Computed values

| Formula | Space group | Case | Method | Remark | Result |
|---|---|---|---|---|---|
| HfTiS2 | Imm2 | - | GGA-PBEsol | - | volume 15.6 Å³/atom |
| trigonal SnPtS2Te2 | P3m1, No. 156 | bromine atom occupying a sulfur lattice site (site 1 of 2), substitution level 1/8 | DFT-LDA | - | density of states within about 0.4 eV of the Fermi level 0.385 states/eV per atom |
| Ti2NbSn | Fm-3m | neutral Ti vacancy, 32-atom cell, from the pure elements | r²SCAN | - | formation energy 2.03 eV |
| trigonal In5Ga3Te2Se6 | P3m1, No. 156 | neutral antisite gallium on the indium sublattice (site 5 of 5), 48-atom host supercell, chemical potentials taken from the elemental phases | DFT-LDA | doubtful: it includes the strain energy of another functional's geometry | formation energy 0.00 eV |
| Mg3CdZnS3Se2 | Cm | - | sX-LDA | - | calculated band gap 2.71 eV |
| rhombohedral indium(I) sulfide (In2S) | R-3m, No. 166 | - | GGA-PBEsol | - | density of states within about 0.4 eV of the Fermi level 0.333 states/eV per atom |
| monoclinic MgBe2Te3 | Cc, No. 9 | gallium atom occupying a beryllium lattice site (site 1 of 2), substitution level 1/12 | r²SCAN | - | net spin moment of the cell 1 μB; largest spin moment on one atom 0.239 μB |
| orthorhombic GaAlAsSb | Pmm2, No. 25 | (010) surface, 18.8 Å thick film | HISS | - | calculated band gap 1.34 eV |